First-principles data

[HSE06 on r²SCAN geometries] glassy InGaZnO₄, Ga atom (neighbours O at 1.83, 1.85, 1.86 and 1.87 Å; nearest metal Zn at 3.08 Å; 2.39 Å from the defect) at interstitial H (charge 0; as H on metal; nearest metals Zn at 1.7 Å, Ga at 2.4 Å, In at 2.7 Å, Zn at 2.8 Å and Ga at 2.9 Å) (remark: a learned potential made the glass; the structure isn't a minimum in HSE06; this method's Ga and In couplings were 30 to 70% too small in two measured radicals; the isotropic part lacks core polarization; this form is never the stable one in HSE06): Ga-69 isotropic HFCC = -40.1 MHz, smallest-magnitude principal value of the ⁶⁹Ga hyperfine tensor = -39.4 MHz, intermediate-magnitude principal value of the ⁶⁹Ga hyperfine tensor = -39.6 MHz, principal ⁶⁹Ga HFCC (largest in magnitude) = -41.5 MHz
[HSE06 on r²SCAN geometries] amorphous Ga2O3, Ga atom (neighbours O at 1.87, 1.91, 1.96, 1.97 and 1.99 Å; nearest metal Ga at 2.87 Å; 6.83 Å from the defect) at an O vacancy holding two H (charge +1; as one H on metal and a hydroxyl; the missing O was bonded to 3 Ga; nearest metals Ga at 2.0 Å, Ga at 2.2 Å, Ga at 2.6 Å, Ga at 2.7 Å and Ga at 2.9 Å) (remark: not checked against measurements; a learned potential made the glass; this method's Ga and In couplings were 30 to 70% too small in two measured radicals; the isotropic part lacks core polarization; this form is never the stable one in HSE06): Ga-69 isotropic HFCC = 72.7 MHz, smallest-magnitude principal value of the ⁶⁹Ga hyperfine tensor = 70.6 MHz, intermediate-magnitude principal value of the ⁶⁹Ga hyperfine tensor = 70.7 MHz, principal ⁶⁹Ga HFCC (largest in magnitude) = 76.7 MHz
[r²SCAN] a-In-Ga-O (cation ratio In:Ga = 1:5), Ga atom (neighbours O at 1.82, 1.84, 1.86 and 1.91 Å; nearest metal Ga at 3.05 Å; 3.73 Å from the defect) at an O vacancy (charge +1; the missing O was bonded to 1 In and 2 Ga; nearest metals Ga at 1.6 Å, Ga at 1.7 Å, In at 2.6 Å, Ga at 3.3 Å and In at 3.7 Å) (remark: not checked against measurements; a learned potential made the glass; this method's Ga and In couplings were 30 to 70% too small in two measured radicals; the isotropic part lacks core polarization; this form is never the stable one in HSE06): Ga-69 isotropic HFCC = 74.3 MHz, smallest-magnitude principal value of the ⁶⁹Ga hyperfine tensor = 70.3 MHz, intermediate-magnitude principal value of the ⁶⁹Ga hyperfine tensor = 70.9 MHz, principal ⁶⁹Ga HFCC (largest in magnitude) = 81.6 MHz